Compound  Space group  Method  Result
orthorhombic Ba2Pd5P4  No. 69  r2SCAN meta-GGA  minimum palladium–phosphorus bond distance d_min 2.41 Å; minimum barium–phosphorus bond distance d_min 3.40 Å
monoclinic Rb2Pb2Se2S  No. 12  r2SCAN+rVV10  minimum lead–selenium bond distance d_min 2.77 Å; minimum lead–sulfur bond distance d_min 2.80 Å; minimum rubidium–sulfur bond distance d_min 3.27 Å
cubic ScAg3  No. 223  r2SCAN meta-GGA  nearest-neighbour spacing d(Ag–Ag) 2.63 Å; minimum scandium–silver bond distance d_min 2.94 Å
trigonal RbNi2Te3  No. 164  r2SCAN+rVV10  minimum nickel–tellurium bond distance d_min 2.50 Å; minimum rubidium–nickel bond distance d_min 3.36 Å
rhombohedral Na4Np3PuS8  No. 166  r2SCAN meta-GGA  minimum neptunium–sulfur bond distance d_min 2.82 Å; minimum plutonium–sulfur bond distance d_min 2.82 Å; minimum sodium–sulfur bond distance d_min 2.95 Å
tetragonal Ca2Rh3IrSi4  No. 115  r2SCAN meta-GGA  minimum iridium–silicon bond distance d_min 2.40 Å; minimum rhodium–silicon bond distance d_min 2.40 Å; minimum calcium–rhodium bond distance d_min 3.14 Å
tetragonal Fe4Pt5Zn  No. 123  r2SCAN meta-GGA  minimum iron–platinum bond distance d_min 2.67 Å; minimum platinum–zinc bond distance d_min 2.67 Å
Ca2Pt5InAl2  P4/mbm  r2SCAN meta-GGA  minimum platinum–aluminum bond distance d_min 2.50 Å; minimum calcium–aluminum bond distance d_min 2.82 Å; minimum platinum–indium bond distance d_min 2.85 Å